Calculations on Ta₃MnNi₂Si₃ (space group Amm2) with r²SCAN yield a density ρ of 10.89 g cm⁻³, a formation energy ΔEcp relative to the most competing phases of 65 meV per atom, a cohesive energy per atom of 6.21 eV atom⁻¹ and an electronic density of states at the Fermi level N(EF) of 0.47 per eV per atom.